Computed values

Cs3NbBr7 (cesium niobium bromide) (Cm, no. 8)
functional: r2SCAN+rVV10
⟨q_Bader⟩(Cs): 0.85 e
⟨q_Bader⟩(Nb): 1.98 e
⟨q_Bader⟩(Br): -0.65 e

CaLaGe (calcium lanthanum germanide) (P-62m, no. 189)
functional: r²SCAN
ΔH_f: -0.72 eV/atom